First-principles data

Compound; Method; Shortest bond from adsorbate C to surface Al [Å]; Shortest bond from adsorbate N to surface Al [Å]; Longest C-H bond length within the adsorbate [Å]; Longest C-N bond length within the adsorbate [Å]
CH3NCH2 adsorbed on Al-terminated RuAl(100); rev-vdW-DF2; 2.10; 1.98; 1.11; 1.51